Simulation summary

the electron-induced loss of a singly charged oxygen cation from gas-phase IrOCl leaving neutral IrCl and 2 free electrons was studied in B2GP-PLYP-D3(BJ)//ωB97X-D3(BJ) (remark: not checked against measurements), where its thermodynamic energy threshold E_thr at 0 K equals 19.24 eV.
the O-site N dopant in amorphous InGaZnO (In/Ga/Zn = 10/1/1) (at an O site originally bonded to Zn at 1.97 Å, In at 2.13 Å, Ga at 2.15 Å, In at 2.21 Å) was studied in HISS (remark: a learned potential made the glass; not checked against measurements, and a related check on crystals missed; a single hole may be bound too weakly; one site in one model), where its correlation energy U equals 0.69 eV.
Y-doped polar orthorhombic HfO2 (Pca2₁) with Y on 6.25% of cation sites and charge-compensating vacancies on 1.56% of O sites (stress-free, one quasi-random Hf30Y2O63 cell, uniform polarization reversal through the tetragonal structure) was studied in r2SCAN+rVV10 (remark: this method missed its lab check; the tetragonal structure is distorted; real films switch at far lower fields), where its forward intrinsic coercive field (maximum-slope estimate from the switching path) equals 16.4 MV/cm and its E_c,int from the path's maximum slope, backward direction equals 12.7 MV/cm.
cyclo[CH2CH2CH2CHCHCH](ads) on Ni(111) was studied in rev-vdW-DF2, where its shortest interfacial C–Ni bond, adsorbate C to surface Ni equals 1.99 Å and its length of the longest C-C bond within the adsorbed species equals 1.52 Å.
Within DFT (LDA), anatase TiO2 co-doped with 1 Al on Ti and 1 Cl on O sites per 16 formula units (lowest arrangement found, stress-free, space group P1, the ideal anatase cell's axes a ≤ b, single domain at 0 K and fixed strain) (remark: the same calculation in r2SCAN+rVV10 missed its lab check; the cell is polar, so this may be a frozen ferroelectric's response) is found to have a large-signal ε_r (E ∥ b, ±1 MV/cm) of 69.5, an induced polarization ΔP_b at 1 MV/cm (E ∥ b, polarity with the weaker response) of 5.56 μC cm⁻², an energy storage density at 1 MV/cm along b, in the stiffer direction of 2.66 J/cm³, a b-axis polarisation at 1 MV/cm relative to zero field (softer sense) of 6.57 μC cm⁻² and a stored energy density U under an electric field of 1 MV/cm in the more polarizable sense along b of 3.17 J/cm³.
Within ωB97X-D3(BJ), the transition state of the gas-phase protolysis Si(CH3)3(N(CH3)2) + N2H4 → Si(CH3)2(N(CH3)2)(NHNH2) + CH4 (singlet path) is found to have a breaking Si–C bond length of 2.45 Å, a Mayer bond index of the breaking Si···C bond of 0.53, a breaking H–N bond length of 1.14 Å, a Mayer bond index of the breaking H···N bond of 0.60, a bond-forming Si···N distance of 1.88 Å and a Si–N Mayer bond order (forming bond) of 0.81.
Within transition-state theory with Eckart tunneling on PW6B95-D3(BJ)//ωB97X-D3(BJ), the gas-phase reaction HfCp2Cl2 + Si(OH)(NH2)3 → Hf(OSi(NH2)3)CpCl2 + CpH (second reactant: a molecular model of a silanol on nitride; surface modeled: silicon nitride) (remark: not checked against measurements; another of the model's groups binds in the highest saddle, which may lie too low) is found to have a log10 k_HPL at 100 °C (k in cm³/molecule/s) of -21.3, a log10 k_HPL at 200 °C (k in cm³/molecule/s) of -20.5, a log10 k_HPL at 300 °C (k in cm³/molecule/s) of -20.0 and a log10 k_HPL at 400 °C (k in cm³/molecule/s) of -19.5.
Within CCSD(T)//ωB97X-D3(BJ), the gas-phase dissociative electron attachment e⁻ + Ta(OMe) → Ta + OCH3⁻ (remark: not checked against measurements; includes a large, rough spin-orbit shift; spin-contaminated; an atom's spin-orbit lowering may be too small) is found to have a thermodynamic energy threshold E_thr at 0 K of 2.90 eV.